DFT results

* Sn3InAg8 [#44]: DFT (r2SCAN) mean Sn–neighbor distance (12 nearest neighbors) 3.048 angstrom
* Sn3Ca2As [#8]: DFT (r2SCAN) mean Sn–neighbor distance (12 nearest neighbors) 3.408 angstrom, mean As–neighbor distance (12 nearest neighbors) 3.441 angstrom
* PbSn2Ta9 [#12]: DFT (PBEsol) mean Sn–neighbor distance (12 nearest neighbors) 2.976 angstrom, mean Pb–neighbor distance (12 nearest neighbors) 2.990 angstrom